Computed values

calcite-type scandium borate by r²SCAN => average linear thermal expansion coefficient at 1000 K 7.1 ppm/°C, average linear thermal expansion coefficient at 1300 K 7.2 ppm/°C